- Ti2Re (P-3m1): the RPA on formation and cohesion (on r2SCAN's orbitals) E_coh (RPA) 5.98 eV atom⁻¹
- In2Se7 (P212121): r2SCAN+rVV10 computed energy gap 1.0 eV
- CuRbSe (Pnma): DFT (PBEsol) weighted surface energy of the Wulff shape 0.27 J m⁻², fractional area of the dominant set of symmetry-equivalent faces on the Wulff polyhedron 34 %, equilibrium morphology flatness 1.02, crystal elongation from the Wulff construction 1.32, sphericity of the Wulff shape 0.92, energy of formation of a 5 nm nanocrystal -0.585 eV atom⁻¹
- RbGaC9Te2 (Pmna): r2SCAN+rVV10 magnetization M 0.0 μ_B/atom